Computed values

Within rev-vdW-DF2, BCo2ScSi in I4mm is found to have a mean density of states in a window of roughly ±0.2 eV centred on E_F of 0.398 states/eV per atom. Co2Ge2Y in I4/mmm was studied in PBEsol, where its mean density of states in a window of roughly ±0.2 eV centred on E_F equals 0.650 states/eV per atom. The (100) surface of PtAgCu2 in I4/mmm (4.0 Å film) was studied in HSE06, where its mean density of states in a window of roughly ±0.2 eV centred on E_F equals 0.275 states/eV per atom. A (100) slab of Ir4Rh5 in I4/mmm (thickness t = 8.1 Å) was studied in r2SCAN, where its mean density of states in a window of roughly ±0.2 eV centred on E_F equals 1.319 states/eV per atom. Within HISS, a (11-20) slab of Cr4V3 in R3m (thickness t = 10.1 Å) is found to have a mean density of states in a window of roughly ±0.2 eV centred on E_F of 0.618 states/eV per atom. A film, in (001) orientation, of CoNi (approximately 8 Å in thickness, {10-11}-oriented in the parent hexagonal frame, manganese in place of the outermost cobalt) was studied in r2SCAN, where its mean density of states in a window of roughly ±0.2 eV centred on E_F equals 0.872 states/eV per atom, its DOS spin polarization near E_F equals -67.33 % and its maximum site-projected spin moment equals 3.741 μB. A (010) slab of Al2NbNiRu2 in Amm2 (thickness t = 4.2 Å) was studied in r2SCAN, where its mean density of states in a window of roughly ±0.2 eV centred on E_F equals 0.683 states/eV per atom. Ag5Au4In in C2/m was studied in r²SCAN+D3(BJ)-ATM (remark: doubtful), where its mean density of states in a window of roughly ±0.2 eV centred on E_F equals 0.235 states/eV per atom. Within LDA, a (110) slab of AgPtScZn in F-43m (thickness t = 6.8 Å) is found to have a mean density of states in a window of roughly ±0.2 eV centred on E_F of 0.615 states/eV per atom. The (100) surface of AgSbSe3 in C2/m (13.6 Å film) was studied in HSE12s, where its mean density of states in a window of roughly ±0.2 eV centred on E_F equals 0.450 states/eV per atom. A (100) slab of Mo2V3W3 in Immm (thickness t = 4.6 Å) was studied in HSE06, where its mean density of states in a window of roughly ±0.2 eV centred on E_F equals 0.761 states/eV per atom. Within r²SCAN+rVV10, the (101) surface of SrNi4In2 in I4/mcm (8.3 Å film) is found to have a mean density of states in a window of roughly ±0.2 eV centred on E_F of 0.801 states/eV per atom. Within LDA, a film, in (001) orientation, of Nb8Pd (approximately 14 Å thick, {110} in cubic notation, with tantalum replacing the outermost niobium) is found to have a mean density of states in a window of roughly ±0.2 eV centred on E_F of 1.016 states/eV per atom. A (11-20) slab of Se2SnTa in P6_3/mmc (thickness t = 6.8 Å) was studied in HSE06, where its mean density of states in a window of roughly ±0.2 eV centred on E_F equals 0.192 states/eV per atom. Within WC, HfSiTa in I4/mmm is found to have a mean density of states in a window of roughly ±0.2 eV centred on E_F of 0.437 states/eV per atom. A (100) slab of Cu5Ru in C2/m (thickness t = 11.5 Å) was studied in r²SCAN+SOC, where its mean density of states in a window of roughly ±0.2 eV centred on E_F equals 0.508 states/eV per atom.